Simulation summary

When tetragonal SnZnSb2 (space group I-42d) is calculated with r2SCAN+rVV10 (remark: may be too low, without LO-TO splitting), the maximum phonon wavenumber is 205 1/cm.